With HSE06, we obtain for Pb2MnWO6 (space group C2/m) (spins up-up-down) a theoretical VBM–CBM gap of 2.1 eV.
With LDA, we obtain for Pb3Hg3S2Te4 (space group P3m1, #156) (fixed Cd3Hg3S2Te4 cell) a theoretical VBM–CBM gap of 0.0 eV.
With r²SCAN+D3(BJ), we obtain for C5H4P2O3Se2 (space group P-1, #2) (2 GPa) a theoretical VBM–CBM gap of 1.5 eV.
With HSE06, we obtain for AgCd2AlSe4 (space group P1, #1) a theoretical VBM–CBM gap of 1.2 eV.
Calculations on Pb4CdS3Se2 (space group I4/mmm, #139) (uniaxially strained by +2.4% along [001]) with HSEsol yield a theoretical VBM–CBM gap of 0.7 eV.
With LDA, we obtain for Ta2NbB6 (space group R-3m) a theoretical VBM–CBM gap of 0.0 eV.
Calculations on ZrTeFI (space group R3m, #160) (R3m chemical order, 40% hetero-pairs) with DD-r²SCANH yield a theoretical VBM–CBM gap of 1.6 eV.
Calculations on Ti3Cu2In3 (space group P-62m, #189) with HSE06 yield a theoretical VBM–CBM gap of 0.0 eV.
Calculations on CClN (space group R3m, #160) with r²SCAN+D3(BJ)+SOC yield a theoretical VBM–CBM gap of 6.2 eV.
With HSE06, we obtain for KLiTeBr4Cl2 (space group C2, #5) a theoretical VBM–CBM gap of 3.4 eV.
With r2SCAN, we obtain for PdNi2B (space group Cmcm, #63) (-0.5% (001) biaxial strain) a theoretical VBM–CBM gap of 0.0 eV.
With GW (G0W0 from HSE06), we obtain for Ca3HfTiO7 (space group I4mm, #107) a theoretical VBM–CBM gap of 3.9 eV.
With HSE06, we obtain for Fe2AgGa3 (space group P4/mmm, #123) (non-spin-polarized) a theoretical VBM–CBM gap of 0.0 eV.
With HSE06, we obtain for ordered Al2Zr0.5Ti0.5O5 (space group Amm2, #38) a theoretical VBM–CBM gap of 4.9 eV.
With PBEsol+DMFT, we obtain for Zr6AlCrO2 (space group Amm2, #38) a theoretical VBM–CBM gap of 0.0 eV.
With HSE06, we obtain for SrLa2HfO6 (space group R-3, #148) a theoretical VBM–CBM gap of 5.5 eV.